Simulation summary

* In2RhS4 [Imma], at 300 K: DFT-r2SCAN (remark: metallic, and in good metals electrons carry most of the heat; the lattice part leaves out scattering by electrons, so may be too high) lattice thermal conductivity (a) 3.5 W/(m K), lattice thermal conductivity (b) 4.0 W/(m K), lattice thermal conductivity (c) 3.4 W/(m K)
* TlCr3S5 [C2/m], at 600 K: DFT-r2SCAN lattice thermal conductivity 1.5 W/(m K), isotopically pure lattice thermal conductivity 1.5 W/(m K), lattice thermal conductivity in 100 nm grains 1.5 W/(m K), lattice thermal diffusivity 0.73 mm²/s, isochoric heat capacity 2.10 MJ/(m³ K), heat capacity weighted anharmonic linewidth percent of frequency 6.0
* orthorhombic BeSnN2 [Pna2_1], at 300 K: DFT-r2SCAN lattice thermal conductivity (a) 17 W/(m K), lattice thermal conductivity (b) 22 W/(m K), lattice thermal conductivity (c) 22 W/(m K)
* orthorhombic AgB3O5 [Pna2_1], at 600 K: DFT-r2SCAN lattice thermal conductivity 1.9 W/(m K), isotopically pure lattice thermal conductivity 2.0 W/(m K), lattice thermal conductivity in 100 nm grains 1.9 W/(m K), lattice thermal diffusivity 0.54 mm²/s, isochoric heat capacity 3.58 MJ/(m³ K), heat capacity weighted anharmonic linewidth percent of frequency 3.7
* triclinic MgNb4O10 [P1], at 300 K: DFT-r2SCAN lattice thermal conductivity (a) 6.3 W/(m K), lattice thermal conductivity (b) 6.6 W/(m K), lattice thermal conductivity (c) 5.3 W/(m K)
* monoclinic sodium manganese silicate (Na2MnSiO4) [Pc], at 600 K: r²SCAN+U lattice thermal conductivity (a) 2.6 W/(m K), lattice thermal conductivity (b) 2.0 W/(m K), lattice thermal conductivity (c) 2.7 W/(m K)
* cubic Mn2Co21B6 [Fm-3m], at 300 K: DFT-r2SCAN (remark: metallic, and in good metals electrons carry most of the heat; the lattice part leaves out scattering by electrons, so may be too high) lattice thermal conductivity 5.7 W/(m K), isotopically pure lattice thermal conductivity 5.7 W/(m K), lattice thermal conductivity in 100 nm grains 4.2 W/(m K), lattice thermal diffusivity 1.6 mm²/s, isochoric heat capacity 3.64 MJ/(m³ K), heat capacity weighted anharmonic linewidth percent of frequency 1.2
* Ruddlesden–Popper antiperovskite Li7O2Br3, at 300 K: DFT-r2SCAN lattice thermal conductivity 2.3 W/(m K), isotopically pure lattice thermal conductivity 2.3 W/(m K), lattice thermal conductivity in 100 nm grains 2.0 W/(m K), lattice thermal diffusivity 0.92 mm²/s, isochoric heat capacity 2.51 MJ/(m³ K), heat capacity weighted anharmonic linewidth percent of frequency 6.7
* tetragonal Zn5Al2S8 [I-4m2], at 300 K: DFT-r2SCAN lattice thermal conductivity (a) 11 W/(m K), lattice thermal conductivity (b) 11 W/(m K), lattice thermal conductivity (c) 12 W/(m K)
* trigonal CdZnSeS [P3m1], at 300 K: DFT-r2SCAN lattice thermal conductivity 10 W/(m K), isotopically pure lattice thermal conductivity 11 W/(m K), lattice thermal conductivity in 100 nm grains 5.0 W/(m K), lattice thermal diffusivity 6.4 mm²/s, isochoric heat capacity 1.62 MJ/(m³ K), heat capacity weighted anharmonic linewidth percent of frequency 1.1
* rhombohedral rhodium trifluoride (RhF3) [R-3c], at 600 K: DFT-r2SCAN lattice thermal conductivity 11 W/(m K), isotopically pure lattice thermal conductivity 11 W/(m K), lattice thermal conductivity in 100 nm grains 8.5 W/(m K), lattice thermal diffusivity 3.4 mm²/s, isochoric heat capacity 3.32 MJ/(m³ K), heat capacity weighted anharmonic linewidth percent of frequency 4.1
* BeAl2SiN4 [I-42m], at 600 K: DFT-r2SCAN lattice thermal conductivity (a) 40 W/(m K), lattice thermal conductivity (b) 40 W/(m K), lattice thermal conductivity (c) 46 W/(m K)